crystal; symmetry; case; functional; remark; result
GaAlPSb; Pmm2; +2% biaxial strain in the (010) plane; DFT (PBEsol); without LO-TO splitting; maximum zone-center phonon frequency (no LO-TO splitting) 386 cm-1
V4CrMo5; Amm2; -; MACE-MPA-0 (machine-learned potential); -; volume per atom 14 Å^3/atom